DFT results

r2SCAN+rVV10 gives the added Co atom (originally bonded to 4 Cl) carrying 2 CO on CoCl2(10-14) with one added CoCl2 unit (1.49 nm² cell) a net Bader charge on the Co atom of 1.03 e, a sum of the Bader charges of the ligands of 0.00 e, an outward relaxation of the Co atom of 0.67 Å, a shortest bond distance from the Co atom to the surface of 2.24 Å and a number of bonds still linking the Co atom to the surface of 3. r2SCAN gives cobalt replacing magnesium in ordered Mg<sub>0.25</sub>Zn<sub>0.75</sub>Se [P-43m, #215] (an ordered alloy) a Q<sub>Bader</sub>(Co), q = +1 of 0.91 e, a Q<sub>Bader</sub>(Co), q = 0 of 0.84 e and a Q<sub>Bader</sub>(Co), q = -1 of 0.54 e.